{"compound": "Sc2Pd2Ga intermetallic", "space_group": "#71", "system": "(100) surface, thickness t = 4.3 Å", "method": "r²SCAN", "surface formation energy [J/m²]": 1.52}
{"compound": "PtCu intermetallic", "space_group": "#141", "system": "(001) surface, thickness t = 20.9 Å", "method": "HSE", "remark": "doubtful: it includes the strain energy of another functional's geometry", "surface formation energy [J/m²]": 1.86}
{"compound": "KCl2", "space_group": "C2/m", "system": "(010) surface, 8.7 Å film", "method": "MACE-MPA-0 (machine-learned potential)", "surface formation energy [J/m²]": 0.24}
{"compound": "lithium thallium selenide LiTlSe2", "space_group": "#122", "system": "(110) surface, thickness t = 6.3 Å", "method": "DFT-LDA", "remark": "doubtful: it includes the strain energy of another functional's geometry", "surface formation energy [J/m²]": 0.50}
{"compound": "Ruddlesden-Popper strontium orthotitanate", "space_group": "#139", "system": "(100) surface, thickness t = 5.8 Å", "method": "GGA-PBEsol", "surface formation energy [J/m²]": 1.14}
{"compound": "Cu8Al intermetallic", "space_group": "#139", "system": "(100) surface, thickness t = 7.6 Å", "method": "r²SCAN+D3(BJ)-ATM", "surface formation energy [J/m²]": 2.04}
{"compound": "PtPd2Au intermetallic", "space_group": "#12", "system": "(11-20) surface, thickness t = 8.3 Å", "method": "vdW-DF2", "remark": "doubtful: it includes the strain energy of another functional's geometry", "surface formation energy [J/m²]": 1.12}
{"compound": "V3Mn2Al2 intermetallic", "space_group": "#166", "system": "(10-11) surface, thickness t = 7.0 Å", "method": "PET-OMat-S (machine-learned potential)", "surface formation energy [J/m²]": 2.84}
{"compound": "tin dioxide (SnO2)", "space_group": "#62", "system": "(001) surface, thickness t = 11.3 Å", "method": "r²SCAN+D3(BJ)", "remark": "doubtful: it includes the strain energy of another functional's geometry", "surface formation energy [J/m²]": 1.00}
{"compound": "FeSeS", "space_group": "#14", "system": "(010) surface, thickness t = 8.3 Å", "method": "PBEsol+U", "remark": "doubtful: it includes the strain energy of another functional's geometry", "surface formation energy [J/m²]": 1.14}
{"compound": "CuIn2AsSe2", "space_group": "#119", "system": "(100) surface, thickness t = 8.4 Å", "method": "AM05", "remark": "doubtful: it includes the strain energy of another functional's geometry", "surface formation energy [J/m²]": 0.42}
{"compound": "Ca6AgGa5 intermetallic", "space_group": "#65", "system": "(010) surface, thickness t = 15.3 Å", "method": "HSEsol", "remark": "doubtful: it includes the strain energy of another functional's geometry", "surface formation energy [J/m²]": 0.77}
{"compound": "beryllium mercury zinc sulfide BeHgZnS3", "space_group": "#44", "system": "(100) surface, thickness t = 5.6 Å", "method": "r²SCAN", "surface formation energy [J/m²]": 0.49}
{"compound": "Au3Sn2Bi intermetallic", "space_group": "#11", "system": "(010) surface, thickness t = 6.3 Å", "method": "r²SCAN", "surface formation energy [J/m²]": 0.58}
{"compound": "yttrium gallium telluride Y2GaTe", "space_group": "#63", "system": "(001) surface, thickness t = 6.2 Å", "method": "HISS", "remark": "doubtful: it includes the strain energy of another functional's geometry", "surface formation energy [J/m²]": 1.15}
{"compound": "MgCdSSe", "space_group": "#8", "system": "(010) surface, thickness t = 6.3 Å", "method": "DFT-LDA", "remark": "doubtful: it includes the strain energy of another functional's geometry", "surface formation energy [J/m²]": 0.54}
{"compound": "Ag2CdSiS3Te", "space_group": "#8", "system": "(010) surface, thickness t = 15.7 Å", "method": "HSE", "surface formation energy [J/m²]": 0.28}
{"compound": "Pt4Ag", "space_group": "R-3m", "system": "(10-11) surface, 7.2 Å film", "method": "r²SCAN+D3(BJ)-ATM", "remark": "doubtful: it includes the strain energy of another functional's geometry", "surface formation energy [J/m²]": 2.05}
{"compound": "CrPd2Au6 intermetallic", "space_group": "#12", "system": "(010) surface, thickness t = 6.0 Å", "method": "HSE", "remark": "not the ground state; doubtful: it includes the strain energy of another functional's geometry", "surface formation energy [J/m²]": 1.16}
{"compound": "Ba2Pd6SiAs", "space_group": "#166", "system": "(10-10) surface, thickness t = 7.7 Å", "method": "r²SCAN", "surface formation energy [J/m²]": 1.02}
{"compound": "RuIr3 intermetallic", "space_group": "#166", "system": "(11-20) surface, thickness t = 12.1 Å", "method": "BLYP", "remark": "doubtful: it includes the strain energy of another functional's geometry", "surface formation energy [J/m²]": 2.36}
{"compound": "lanthanum gold silver germanide LaAuAgGe2", "space_group": "#119", "system": "(100) surface, thickness t = 6.5 Å", "method": "r²SCAN", "surface formation energy [J/m²]": 1.19}
{"compound": "BaSrSbI", "space_group": "R3m", "system": "(11-20) surface, 9.8 Å film", "method": "DFT-LDA", "surface formation energy [J/m²]": 0.67}
{"compound": "Au7Ag2In2", "space_group": "C2/m", "system": "(110) surface, 18.6 Å film", "method": "r²SCAN+SOC", "remark": "doubtful: it includes the strain energy of another functional's geometry", "surface formation energy [J/m²]": 0.92}
{"compound": "strontium indium oxide Sr3InO", "space_group": "#194", "system": "(10-10) surface, thickness t = 12.6 Å", "method": "WC", "remark": "doubtful: it includes the strain energy of another functional's geometry", "surface formation energy [J/m²]": 0.76}
{"compound": "tungsten molybdenum carbide W4Mo2C3", "space_group": "#8", "system": "(010) surface, thickness t = 18.0 Å", "method": "DFT-LDA", "remark": "doubtful: it includes the strain energy of another functional's geometry", "surface formation energy [J/m²]": 3.72}
{"compound": "W2Al5", "space_group": "P4/mbm", "system": "(100) surface, 18.2 Å film", "method": "PET-OMat-S (machine-learned potential)", "surface formation energy [J/m²]": 1.92}
{"compound": "W3Mo2Ni", "space_group": "Amm2", "system": "(010) surface, 9.7 Å film", "method": "PET-OMat-S (machine-learned potential)", "surface formation energy [J/m²]": 3.04}
{"compound": "Fe2CoNi", "space_group": "R3m", "system": "(11-20) surface, 4.9 Å film", "method": "r²SCAN+rVV10", "remark": "doubtful: it includes the strain energy of another functional's geometry", "surface formation energy [J/m²]": 2.64}
{"compound": "manganese (Mn)", "space_group": "#166", "system": "(0001) surface, thickness t = 9.9 Å", "method": "optPBE-vdW", "remark": "doubtful: it includes the strain energy of another functional's geometry", "surface formation energy [J/m²]": 2.71}
{"compound": "Cu7Zn2Ga2 intermetallic", "space_group": "#44", "system": "(010) surface, thickness t = 5.4 Å", "method": "r²SCAN", "surface formation energy [J/m²]": 1.35}
{"compound": "Mg3Sc4Rh intermetallic", "space_group": "#123", "system": "(110) surface, thickness t = 6.9 Å", "method": "r²SCAN+D3(BJ)-ATM", "remark": "doubtful: it includes the strain energy of another functional's geometry", "surface formation energy [J/m²]": 1.31}